Computed values

At the DFT (LDA) level, a Nb-on-Hf substitution (site 2 of 2) in Hf2MoWO10 [Cm] (sublattice concentration 1/4) shows a density of states within about 0.4 eV of the Fermi level of 0.055 states/eV per atom.
According to DFT-PBE, CdO (cadmium oxide) [P4_2/mmc] has a density of states within about 0.4 eV of the Fermi level of 0.110 states/eV per atom.
According to DFT-PBE, C substituting for N (next to 6 Nb) in Nb3TiN4 [P-6m2] (6.25% C) has a density of states within about 0.4 eV of the Fermi level of 0.420 states/eV per atom.
At the DFT-PBE level, a substitutional Ba impurity in bcc potassium (sublattice concentration 1/32) shows a density of states within about 0.4 eV of the Fermi level of 0.858 states/eV per atom.